AsGa (F$\bar{4}$3m), Ga-site Cu at a perfect 60° dislocation with Ga core, Burgers vector 1/2⟨110⟩, line along ⟨110⟩, glide plane (111), core structure: glide set, with a 5/7 ring and a single period, one defect per 16.0 Å of line / dielectric-dependent r2SCAN hybrid on r2SCAN geometries (remark: the same calculation in r2SCAN missed its lab check in Si) / defect–dislocation interaction energy at E$_F$ = E$_g$/2 above the VBM, attraction counted as positive, charge 0 at the core and -2 in bulk 0.66 eV
bare m-ZrO$_2$($\bar{1}$11), band of the rock of CH3 bonded to Si (the higher in wavenumber of 2 such; 3 modes per cell) at the reacting site after the step SiMe3(NMe2) → SiMe3* + NMe2*, 1.3 nm² surface cell / r2SCAN+rVV10 (remark: such values missed their lab check in r2SCAN+rVV10; the product may have lower forms) / intensity-weighted average harmonic wavenumber 846 cm⁻¹ / harmonic frequency with H replaced by D 732 cm⁻¹
GaF$_3$(01$\bar{1}$2), fivefold site, ligand transfer F* + BCl3 → Cl* + BFCl2, which hands Cl to a top Ga atom (originally bonded to 5 F; already with 1 Cl in place of as many F), 2.01 nm² supercell / RPBE//r2SCAN+rVV10 (remark: not checked against measurements) / binding energy of the reactant on the surface before reaction (negative if bound) 0.09 eV
aqueous-phase ligand exchange [Sc(H$_3$SiO$_4$)(H$_2$O)$_5$]²⁺ + H$_3$SiO$_4$⁻ → [Sc(H$_3$SiO$_4$)$_2$(H$_2$O)$_4$]⁺ + H$_2$O, ligand, in any protonation state: silicate / r2SCAN-D4/SMD//B3LYP-D4 with no outer waters (remark: the same calculation in ωB97M-V/SMD missed its lab check; the method's mean absolute error on like measurements is 10.1 log units) / decadic logarithm of the complexation constant at 25 °C 16.0
zinc-blende Si$_{0.5}$Ge$_{0.5}$, tin substitutional on germanium complexed with a silicon monovacancy, an ordered alloy, charge -1, spin 1/2, about Cs symmetry, nucleus: Si with 3 Ge at 2.39 to 2.45 Å and 1 Sn at 2.73 Å, 4.29 Å from the atom with the most spin, mean of 2 alike / DFT-HSE06 (remark: sensitive to the k-mesh) / atomic spin population (Voronoi partitioning) 0.086 electrons / l = 0 projected spin population in the atom's PAW sphere 0.009 electrons / integrated p spin density inside the atomic PAW sphere 0.033 electrons
Si$_2$Ta (P6$_2$22), gallium substitutional on silicon, element-rich limits at μ$_i$ = μ$_i$(pure element) or where a vacancy formation energy reaches zero, other compounds neglected / RPBE on r2SCAN geometries (remark: not checked against measurements) / dissolution energy of Ga from bulk Ga (Ta-rich) -0.28 eV / dissolution energy of Ga from bulk Ga (Si-rich) 0.38 eV
clean W(100), one impact of a neutral 8 eV He atom, normally incident, aimed 1.29 Å from one top-layer W atom and 1.64 Å from another, substrate temperature 0 K, depths relative to the highest substrate atom, negative above it / r2SCAN molecular dynamics (remark: one trajectory, not a mean) / projectile–nearest-atom separation at 0.7 fs 3.52 Å / projectile–nearest-atom separation at 4 fs 2.92 Å / projectile–nearest-atom separation at 7.4 fs 2.36 Å / projectile–nearest-atom separation at 10.9 fs 1.85 Å / projectile–nearest-atom separation at 14.9 fs 1.49 Å / projectile–nearest-atom separation at 20.6 fs 1.55 Å
the reaction Hf(CH3O)(MeCp)2(CH3)(NH2)* → Hf(CH3O)(MeCp)2(NH2)* + CH3* on Hf/N-terminated HfN(100) / RPBE//rev-vdW-DF2 (remark: only an estimate, as no saddle converged) / barrier height from the adsorbed reactant to the transition state 0.53 eV